| Crystal | Space group | Case | Theory | avg. NN distance rNN [Å] | Extent of the slab's atomic coordinates along the surface normal [Å] | Shortest interatomic distance [Å] |
|---|---|---|---|---|---|---|
| tetragonal FeCo4Al5(110) surface | P4/mmm | 6.0 Å thick film | GGA-PBEsol | 2.396 | 4.228 | 2.333 |
| hcp aluminum(10-11) surface | - | 10.9 Å thick film | r²SCAN | 2.814 | 8.973 | 2.809 |
| monoclinic Mn2Fe(001) surface | C2/c | 3.9 Å thick film | r²SCAN | 2.277 | 1.807 | 2.272 |
| Zr4Zn2S | C2/m | (010) surface, 9.4 Å film | r²SCAN | 2.511 | 7.969 | 2.441 |